r2SCAN meta-GGA run on trigonal InGa5P2Sb4 (P3m1, no. 156), +0.75% biaxial strain parallel to (0001) finished: computed bandgap energy = 0.0 eV
GGA-PBEsol run on orthorhombic CSi4 (Imm2, no. 44) finished: computed bandgap energy = 0.0 eV; vs lab value: Si0.8C0.2 (alloy, amorphous): band gap 2.0 eV (film, plasma-deposited from SiH4 and C2H4)